rhombohedral magnesium bismuthide (Mg3Bi2) [R-3c, #167], (0001) surface plane, 17.2 Å thin film; LAK (remark: doubtful: it includes the strain energy of another functional's geometry); γ_surf: 0.33 J/m^2
(10-11) rhombohedral intermetallic Au2Sn3 surface [R-3c, #167], 11.7 Å thin film; LDA (remark: doubtful: it includes the strain energy of another functional's geometry); γ_surf: 0.62 J/m^2
ZrRh3Ge2 [P63/mmc], (10-10) surface, 3.7 Å film; PBEsol; γ_surf: 2.01 J/m^2
(100) orthorhombic intermetallic ScZr2In3 surface [Cmmm, #65], 8.8 Å thin film; r2SCAN; γ_surf: 1.23 J/m^2
orthorhombic SrMgGe3 (strontium magnesium germanide) [Cmcm, #63], (001) surface plane, 4.0 Å thin film; LDA (remark: doubtful: it includes the strain energy of another functional's geometry); γ_surf: 0.84 J/m^2
(110) tetragonal intermetallic ScAg2Zn surface [P4mm, #99], 9.4 Å thin film; PET-OMAD-S (machine-learned potential); γ_surf: 1.09 J/m^2
(11-20) hexagonal TaMo2CN2 surface [P-6m2, #187], 4.3 Å thin film; HSE06 (remark: doubtful: it includes the strain energy of another functional's geometry); γ_surf: 3.31 J/m^2
(100) tetragonal Fr2MoOCl5 surface [I4mm, #107], 10.9 Å thin film; r2SCAN; γ_surf: 0.11 J/m^2
(110) cubic Ru2GeSi surface [Fm-3m, #225], 4.2 Å thin film; PET-OMat-S (machine-learned potential); γ_surf: 1.50 J/m^2
Fe3Ni [Immm], (010) surface, 9.8 Å film; EAM (force field); γ_surf: 1.61 J/m^2
Ru2Co5 [R-3m], (10-11) surface, 11.0 Å film; PBEsol; γ_surf: 2.66 J/m^2
(101) tetragonal intermetallic PdAgSn4 surface [P4/mmm, #123], 3.8 Å thin film; HISS (remark: doubtful: it includes the strain energy of another functional's geometry); γ_surf: 0.51 J/m^2
(110) tetragonal intermetallic TiPt2Al surface [P4/mmm, #123], 6.0 Å thin film; EAM (force field); γ_surf: 1.69 J/m^2
trigonal BaTaRhO6 (barium tantalum rhodium oxide) [P312, #149], (11-20) surface plane, 10.5 Å thin film; PET-OMat-S (machine-learned potential); γ_surf: 0.53 J/m^2
tetragonal Zr5Te4 (zirconium telluride) [I4/m, #87], (001) surface plane, 5.7 Å thin film; r2SCAN; γ_surf: 1.08 J/m^2
Y3RuNi2 [P4/mmm], (101) surface, 12.7 Å film; MACE-MPA-0 (machine-learned potential); γ_surf: 1.39 J/m^2
orthorhombic Hg2ZnS3 (mercury zinc sulfide) [Cmc21, #36], (100) surface plane, 18.1 Å thin film; HSE06; γ_surf: 0.20 J/m^2
triclinic LaCoN3 (lanthanum cobalt nitride) [P-1, #2], (100) surface plane, 16.2 Å thin film; PBEsol; γ_surf: 0.63 J/m^2
NaRuPb2O6 [P21/c], (001) surface, 4.0 Å film; HSE06 (remark: doubtful: it includes the strain energy of another functional's geometry); γ_surf: 0.63 J/m^2
ScPdIn2 [C2/m], (110) surface, 4.5 Å film; PET-MAD-S 1.6 (machine-learned potential); γ_surf: 1.07 J/m^2
Ti3PdNi2 [P4/mmm], (101) surface, 10.8 Å film; PBEsol; γ_surf: 2.33 J/m^2
(11-20) rhombohedral CdInPS surface [R3m, #160], 6.2 Å thin film; HSE03 (remark: doubtful: it includes the strain energy of another functional's geometry); γ_surf: 0.56 J/m^2
tetragonal CaRuNiSi2 (calcium ruthenium nickel silicide) [I-4m2, #119], (100) surface plane, 5.9 Å thin film; PBEsol; γ_surf: 1.88 J/m^2
(001) rock-salt scandium arsenide surface, 10.8 Å thin film; r2SCAN; γ_surf: 0.74 J/m^2
(001) monoclinic intermetallic Pd5AuAl6 surface [P2/m, #10], 6.5 Å thin film; PBEsol; γ_surf: 1.39 J/m^2
BiTeS2O [P4/nmm], (100) surface, 11.8 Å film; r2SCAN; γ_surf: 0.37 J/m^2
(010) orthorhombic intermetallic AuCu4 surface [Immm, #71], 5.3 Å thin film; LDA; γ_surf: 2.20 J/m^2 [experimental value: Cu0.8Au0.2 (alloy): mean surface energy 1.16 J/m² (1123 K)]
orthorhombic In2GaAs3 (indium gallium arsenide) [Cmc21, #36], (100) surface plane, 4.1 Å thin film; r2SCAN+D3(BJ); γ_surf: 0.57 J/m^2
Cs2NbSeCl5 [I4mm], (100) surface, 3.6 Å film; PBEsol; γ_surf: 0.11 J/m^2
(001) FeSi-type PdGa surface, 9.8 Å thin film; N12 (remark: doubtful: it includes the strain energy of another functional's geometry); γ_surf: 1.26 J/m^2
tetragonal Sr2Ca2Bi2S (strontium calcium bismuth sulfide) [I4/mmm, #139], (100) surface plane, 7.8 Å thin film; HSE12 (remark: doubtful: it includes the strain energy of another functional's geometry); γ_surf: 0.69 J/m^2
LiCrSe2 [R-3m], (11-20) surface, 7.3 Å film; HSE06 (remark: doubtful: it includes the strain energy of another functional's geometry); γ_surf: 0.79 J/m^2